orthorhombic Pbcn (No. 60) HfO2 with an uncompensated O-vacancy fraction of 3.12% of the O sites (clamped to the polar phase's (001) plane at -2% biaxial strain, in its own lowest orientation, Hf32O62 cell) was studied in HSE06 on r2SCAN+rVV10 geometries (remark: not checked against measurements), where its highest occupied energy level vs. that of the ferroelectric Pca2_1 film, aligned on the anions equals 0.22 eV and its conduction-band-minimum shift from the polar Pca21 film's value, anion-aligned equals -0.04 eV.